DFT results

r²SCAN, of the electrons alone, at long wavelengths predicts that hexagonal BaZn(BO3)F (No. 174) has a refractive index of 1.703 and a birefringence of 0.045. DFT (r2SCAN) gives rhombohedral Ba2ThMn2As4 (No. 166) a net magnetic moment of 0.00 μB per atom. DFT (r2SCAN) gives orthorhombic NaBa2Au3 (No. 65) a formation energy of -0.61 eV per atom. DFT-PBEsol predicts that rhombohedral KZn4P3 (No. 166) (carriers: holes, per-atom: 0.1) has a superconducting temperature with 0.1 holes per atom of 1.1 K, a superconducting temperature by anisotropic theory with 0.1 holes per atom of 1.3 K, an electron-phonon coupling λ with 0.1 holes per atom of 0.48 and a logarithmic mean energy of the phonons that couple with 0.1 holes per atom of 11.5 meV. hybrid DFT (HSE06) gives Rb4PdS (I41/amd) a calculated band gap of 1.11 eV. DFT (r2SCAN) gives monoclinic FeAsS (No. 4) a static dielectric constant of 27.4. DFT (r2SCAN) predicts that cubic PdGa (No. 198) has a phonon-limited resistivity at 300 K along the best direction in r2SCAN of 14.49 μΩ cm, a ratio of the highest to the lowest resistivity by direction in r2SCAN of 1, a phonon-limited resistivity at 77 K by Ziman's formula of 2.57 μΩ cm, a rise of the phonon-limited resistivity with temperature at 300 K in r2SCAN of 0.354 % per K, a Drude lifetime of the electrons at 300 K in r2SCAN of 15.4 fs and a plasma energy in r2SCAN of 4.69 eV. GW (G0W0@r²SCAN) gives orthorhombic PbLaO2Br (No. 63) (start: r²SCAN) a calculated band gap of 4.45 eV. r²SCAN+rVV10 predicts that triclinic BiAlBr6 (No. 2) has a density of 4.57 g/cm³, an energy above competing phases of 1 meV/atom and a cohesive energy of 2.93 eV/atom. r²SCAN+rVV10 predicts that tetragonal TeI4 (No. 139) has a net magnetic moment of 0.00 μB per atom. DFT (r2SCAN) gives rhombohedral Nb5B8F2 (No. 166) a net magnetic moment of 0.00 μB per atom. r²SCAN+rVV10 predicts that triclinic HgPSe2S (No. 2) has an electron mass in the lightest direction of 0.31 mₑ, an electron mass in the heaviest direction of 0.98 mₑ, a density-of-states mass of the electrons of 0.51 mₑ, an electrons' distance to the next band at their edge of 0.88 eV, an electrons' least distance to the next band, among the states near their edge of 0.76 eV and a hole mass in the lightest direction of 0.44 mₑ. DFT (r2SCAN) gives monoclinic Tm2Ag4Zn3 (No. 12) a density of 9.88 g/cm³, an energy above competing phases of -34 meV/atom and a states at Fermi level of 0.48 per eV per atom. DFT (r2SCAN) gives cubic ScHfOs2 (No. 225) a density of 15.02 g/cm³, an energy above competing phases of 11 meV/atom, a cohesive energy of 7.27 eV/atom and a states at Fermi level of 0.58 per eV per atom. DFT-PBEsol predicts that hexagonal LiCu2Sn (No. 194) has a logarithmic mean energy of the phonons that couple of 14.3 meV and a product of λ and the phonons' mean square energy of 87 meV². r²SCAN+rVV10 gives orthorhombic Bi2MoO6 (No. 41) a lowest optical vibration of -67 cm⁻¹ and a highest vibration at Γ, with the longitudinal shift of 962 cm⁻¹. DFT (r2SCAN) gives trigonal Sc2Pt3In (No. 164) a width of the hyperbolic range of photon energy of 0.00 eV, a chroma C* of 21, a lightness L* of 74, a redness a* of 6, a yellowness b* of 20 and a least plasma energy over polarisations of 5.56 eV. hybrid DFT (HSE06) gives hexagonal SrGa2P2 (No. 194) a calculated band gap of 0.61 eV. DFT (r2SCAN) predicts that tetragonal Zn2PCl (No. 122) has a net magnetic moment of 0.00 μB per atom. r²SCAN+rVV10 predicts that SiO2 (C2/m) has a static dielectric constant of 4.4. Measurements on SiO2 (amorphous, vitreous silica) find a static permittivity of 3.8 (293 K). r²SCAN+rVV10 predicts that orthorhombic K2AuP (No. 63) has a formation energy of -0.58 eV per atom. r²SCAN+rVV10 gives orthorhombic BiSeI (No. 36) a lowest optical vibration at Γ of -9 cm⁻¹ and a highest vibration at Γ, with the longitudinal shift of 193 cm⁻¹. DFT (r2SCAN) predicts that LaMg2Si2H (P4/mmm) has a formation energy of -0.51 eV per atom. r²SCAN+rVV10 predicts that hexagonal LiSnN (No. 186) has a density of 5.16 g/cm³, an energy above competing phases of 56 meV/atom and a cohesive energy of 3.58 eV/atom. DFT (r2SCAN) gives tetragonal SrAuSn3 (No. 107) a net magnetic moment of 0.00 μB per atom. hybrid DFT (HSE06) gives monoclinic KYSiS4 (No. 4) a calculated least direct gap of 3.88 eV. r²SCAN+rVV10 predicts that Zn(OH)2 (P-3m1) has a calculated band gap of 3.13 eV. DFT (r2SCAN) gives alpha-BaAlF5 an electronic permittivity of 2.21, a lowest optical vibration at Γ of 42 cm⁻¹ and a highest vibration at Γ, with the longitudinal shift of 734 cm⁻¹. DFT (r2SCAN) gives cubic LuPd2Sb (No. 225) a formation energy of -0.87 eV per atom. r²SCAN+rVV10 with independent particles and HSE06's gap gives tetragonal Cu2WTe4 (No. 121) an electronic permittivity by independent particles of 11.50, a spread of the onset of absorption between polarisations of 0.41 eV and an absorption coefficient at 589 nm of 29.73 per μm. rev-vdW-DF2 gives rhombohedral CaSb2Br2 (No. 166) a calculated band gap of 1.40 eV. DFT (r2SCAN) predicts that rhombohedral Sc2AsSe (No. 166) has a resistivity at 300 K of 19.0 μΩ cm.